First-principles data

DFT-r2SCAN gives the (101) surface of Tl2WBr6 (I4/m) (11.7 Å film) a work function of 4.66 eV.
HISS gives a (110)-oriented surface of L21 YPd2Sn (film 4.7 angstroms in thickness) (remark: doubtful) a work function of 3.25 eV.
rVV10 predicts that the (11-20) surface of hcp Sn (P63/mmc) (6.7 Å film) has a work function of 4.18 eV. Experimentally, Sn (I41/amd) has a work function of 4.5 eV.
MS-B86bl gives a (001) film of Ag8Cu (about 11 Å thick ({311} on the underlying cubic axes)) a work function of 4.07 eV.